Simulation summary

compound & symmetry & case & functional & remark & result \\
\hline
Pd$_3$ScYMg & I4/mmm, #139 & - & LDA & - & near-Fermi-level density of states (DOS, window half-width ≈ 0.4 eV) 0.514 states/eV per atom; ΔH$_{mix}$ relative to MgSc$_2$Pd$_3$ (P4/mmm) and MgY$_2$Pd$_3$ (P4/mmm) 19.26 meV/atom \\
Ga$_3$Pt$_3$Sc & R$\bar{3}$, #148 & neutral missing Sc atom, supercell of 28 atoms & HISS & - & near-Fermi-level density of states (DOS, window half-width ≈ 0.4 eV) 0.209 states/eV per atom \\
TaTiHf$_2$N & P4/mmm, #123 & - & HSE06 & - & near-Fermi-level density of states (DOS, window half-width ≈ 0.4 eV) 0.478 states/eV per atom \\
PbCdSn2SeS3 & Cm & - & PBEsol & - & mean bond length at the Se site for 6-fold coordination 2.927 Å; mean bond length at the S site for 6-fold coordination 2.875 Å \\
Zn4Al & R-3m & (10-11) surface, 9.6 Å film & HSEsol & doubtful & near-Fermi-level density of states (DOS, window half-width ≈ 0.2 eV) 0.263 states/eV per atom \\
SnTiZr$_2$Te$_8$ & P2/m, #10 & - & TM & - & near-Fermi-level density of states (DOS, window half-width ≈ 0.4 eV) 0.426 states/eV per atom \\
Mg2Sc2Cu & I4/mmm & neutral Mg interstitial, 25-atom cell & r²SCAN & doubtful: the average over energy may be far from the value at the Fermi level itself, and can even change the other way & near-Fermi-level density of states (DOS, window half-width ≈ 0.4 eV) 0.731 states/eV per atom \\
Al$_5$As$_3$Sb$_2$ & Cm, #8 & - & PBEsol & - & lowest q = 0 optical phonon frequency ν$_{opt}$ (minus sign if imaginary) 57.15 1/cm \\
Cs$_2$PtF$_6$ (cesium hexafluoroplatinate(IV)) & P$\bar{3}$m1, #164 & (11$\bar{2}$0) surface plane, film thickness 6.2 Å & LDA & - & surface energy 0.45 J/m2 \\
CaMgCu & Pbcm & - & PBEsol & - & Debye characteristic temperature from elastic data 310.5 K \\
Ni$_2$VSi$_3$ & P$\bar{4}$m2, #115 & Ti atom occupying a vanadium lattice site, sublattice concentration 1/4 & HSE06 & - & ΔE$_{sub}$ -1.11 eV \\
Au$_5$Pd$_4$ & I4/mmm, #139 & (100) surface plane, film thickness 8.5 Å & LDA & doubtful: it includes the strain energy of another functional's geometry & surface energy 2.14 J/m2 \\
Na$_2$K & P6$_3$/mmc, #194 & (10$\bar{1}$0) surface plane, film thickness 19.0 Å & r²SCAN & - & work function Φ 2.41 eV \\
Mg2Pd5Ag4Au & Cm & - & PBEsol & - & mean atomic volume 15.7 Å³/atom \\
In$_2$Se (indium(I) selenide) & P$\bar{3}$m1, #164 & (10$\bar{1}$0) surface plane, film thickness 10.5 Å & r²SCAN & - & mean NN distance 2.878 Å; distance between the top and bottom atomic planes of the slab 9.686 Å; separation of the closest pair of atoms 2.804 Å \\
FeCuSb & R3m, #160 & Zn atom occupying a Cu lattice site (8-fold site), sublattice concentration 1/8 & LDA & - & near-Fermi-level density of states (DOS, window half-width ≈ 0.4 eV) 0.681 states/eV per atom; spin polarisation near the Fermi level -15.83 %; M$_{tot}$ per cell 16.06 μB; largest local magnetic moment (spin contribution) 2.426 μB \\